{"formula": "gaseous BMe3(thf)", "case": "name: trimethyl(tetrahydrofuran)boron", "xc": "ωB97M-V without VV10//ωB97X-D3(BJ)", "remark": "not checked against measurements", "mean static electronic polarisability [Å^3]": 15.7}
{"formula": "gaseous Se(tBu)2", "case": "name: bis(tert-butyl)selenium", "xc": "ωB97M-V without VV10//ωB97X-D3(BJ)", "remark": "not checked against measurements", "mean static electronic polarisability [Å^3]": 19.5}
{"formula": "gaseous CrO2(NEtMe)2", "case": "name: bis(ethylmethylamido)dioxochromium", "xc": "ωB97M-V without VV10//ωB97X-D3(BJ)", "remark": "not checked against measurements", "mean static electronic polarisability [Å^3]": 20.8}
{"formula": "gaseous Co(EtCp)F", "case": "name: (ethylcyclopentadienyl)fluorocobalt", "xc": "ωB97M-V without VV10//ωB97X-D3(BJ)", "remark": "not checked against measurements", "mean static electronic polarisability [Å^3]": 14.8}
{"formula": "gaseous PdF(hfac)", "case": "name: fluoro(hexafluoroacetylacetonato)palladium", "xc": "ωB97M-V without VV10//ωB97X-D3(BJ)", "remark": "not checked against measurements", "mean static electronic polarisability [Å^3]": 15.8}